r2SCAN meta-GGA gives CaPd4Sb2 [P42/mnm] a bulk resistivity times mean free path along the axis where the product is largest of 24.8 ×10⁻¹⁶ Ω m².